Within r2SCAN+rVV10, GaN with 2.08% of anion sites occupied by P, in the layered hexagonal form held flat (Ga48PN47 periodic cell, no epitaxial constraint, relaxed lattice) is found to have an effective coordination number of gallium of 3.4, a mean bond distance of Ga to its bonded neighbours of 1.931 Å, an effective coordination number of nitrogen of 3.4, a mean bond distance of N to its bonded neighbours of 1.930 Å, an effective coordination number of phosphorus of 4.2 and a mean bond distance of P to its bonded neighbours of 2.234 Å.